Calculated properties

Formula & System & Method & Remark & Initial-state O 1s BE shift vs. the overall O mean, averaged over the 5 atoms with 2 In and 1 Zn nearest neighbors [eV] & Initial-state O 1s BE shift vs. the overall O mean, averaged over the 7 atoms with 2 In and 2 Zn nearest neighbors [eV] & Average initial-state O 1s binding energy shift of the 4 atoms coordinated by 3 In, relative to the average over all O atoms [eV] & Initial-state O 1s BE shift vs. the overall O mean, averaged over the 4 atoms with 3 In and 1 Zn nearest neighbors [eV] & Initial-state O 1s BE shift vs. the overall O mean, averaged over the 11 atoms with 1 In and 2 Ga nearest neighbors [eV] & Mean deviation of the initial-state 1s binding energy from the all-oxygen average for the 15 oxygen atoms bonded to 1 In, 1 Ga and 1 Zn [eV] \\
\hline
InGaZnO$_{4}$ quenched into the amorphous state at 270 K ps⁻¹ & 96 O atoms, quenched structure 2, no defects & r²SCAN & not checked against measurements; a learned potential made the glass & -0.43 & -0.33 & -0.28 & -0.06 & 0.07 & -0.17 \\